monoclinic Ga6Al5 (C2/m)
functional: r2SCAN
Ga 4s PDOS at E_F (states/eV/Ga atom): 0.096
Ga 4p PDOS at E_F (states/eV/Ga atom): 0.27
Al 3p PDOS at E_F (states/eV/Al atom): 0.20